crystal; case; theory; remark; (+1/0) charge transition level above the VBM of amorphous Si3N4 [eV]
Si dangling bond (backed by three N) near the interface of SiO2 on Si3N4; distance from interface 1 into the amorphous Si3N4: 2.0 Å; TASK; "one site in one model; the glass itself may hold the carrier; the same calculation in HSE06 missed its lab check"; 0.49